Calculations on L12 Ni3Mn with r2SCAN yield a magnetic moment per atom of 1.39 μ_B/atom. Measurements on it find a saturation moment per atom of 1.02 μB (Cu3Au type (L1_2)).
With r2SCAN, we obtain for Al2BeSiN4 in No. 82 a magnetic moment per atom of 0.00 μ_B/atom.
With HSE06, we obtain for W2CuLi2O8 in No. 2 a magnetic moment per atom of 0.00 μ_B/atom.
With r2SCAN, we obtain for Fe6LiGe6 in No. 191 a magnetic moment per atom of 0.00 μ_B/atom.